First-principles data

Crystal & System & Functional & Remark & Binding energy (positive if bound) relative to 3 separate atoms of interstitial H 8.5 Å into the Si (Fermi level at mid-gap of Si) [eV] & Binding energy (positive if bound) relative to 3 separate atoms of interstitial H 8.5 Å into the Si (Fermi level at the CBM of Si) [eV] \\
\hline
a Si vacancy with added 3 H near the interface of Si3N4 on Si(001) & 1.2 Å into the Si from interface 1 & HSE06 hybrid DFT & one site in one model; includes a wider rearrangement of the stack; the carrier is trapped on other atoms nearby; not checked against measurements & 5.36 & 5.09 \\